Calculated properties

r²SCAN on r²SCAN+rVV10 geometries predicts that intact adsorbed CO2 on bare monoclinic-phase HfO2 (001) substrate (coverage 0.95 per nm²) (remark: the surface is metastable, as it has a lower form) has a shift of the vacuum level by the adsorbate (relative to the adsorbate-free surface) of 0.15 eV.
r²SCAN on r²SCAN+rVV10 geometries predicts that the adsorbed product of the step S-H* + WF6 → S-WF5* + HF on Ge(100)-(2×1):H,SH with one of each on every dimer and all SH along the same edge of the row (coverage 0.78 per nm²) (remark: the product may have lower forms) has a shift of the vacuum level by the adsorbate (relative to the adsorbate-free surface) of 0.44 eV.
r²SCAN on r²SCAN+rVV10 geometries predicts that intact adsorbed AlMeCl2 on SiO2(101) (α-cristobalite, OSiMe3: 2.4 nm⁻², OH: 2.4 nm⁻²) (coverage 0.61 per nm²) (remark: one of several forms of this termination) has a shift of the vacuum level by the adsorbate (relative to the adsorbate-free surface) of 0.40 eV.
r²SCAN on r²SCAN+rVV10 geometries predicts that reacted Co(CO)3(NO) (turned into C3HCoNO4 (with H from the slab, on Si)) on Si(100)-(2×1):H,OH with one of each on every dimer and all OH along the same edge of the row (coverage 0.85 per nm²) (remark: the surface is metastable, as it has a lower form; other products may be lower) has a shift of the vacuum level by the adsorbate (relative to the adsorbate-free surface) of 0.75 eV.
r²SCAN on r²SCAN+rVV10 geometries predicts that intact adsorbed acetylacetone (enol) on hydroxylated α-Al2O3(0001) surface with 5.1 terminal and 5.1 bridging OH groups per nm² (coverage 0.73 per nm²) (remark: a bond of the surface opens) has a shift of the vacuum level by the adsorbate (relative to the adsorbate-free surface) of -1.50 eV.
r²SCAN on r²SCAN+rVV10 geometries predicts that the adsorbed product of the step SiH3* → SiH2* + H* (earlier: SiH3(NiPr2) dissociates at its bond to NiPr2) on clean anatase TiO2(101) surface (coverage 0.86 per nm²) (remark: the product may have lower forms) has a shift of the vacuum level by the adsorbate (relative to the adsorbate-free surface) of -0.56 eV.
r²SCAN on r²SCAN+rVV10 geometries predicts that reacted CO (inserted into a surface Ge-Si bond) on Si0.5Ge0.5(100) with OH and H coadsorbed at the Si and Ge sites, respectively, of every dimer, on alternate sides of the row (coverage 0.82 per nm²) (remark: one random arrangement of the alloy; other products may be lower) has a shift of the vacuum level by the adsorbate (relative to the adsorbate-free surface) of 0.24 eV.
r²SCAN on r²SCAN+rVV10 geometries predicts that reacted GaEt3 (split into C4H10Ga (on Al and N) and C2H5 (on Al)) on pristine AlN(10-10) (coverage 1.08 per nm²) (remark: other products may be lower) has a shift of the vacuum level by the adsorbate (relative to the adsorbate-free surface) of -0.62 eV.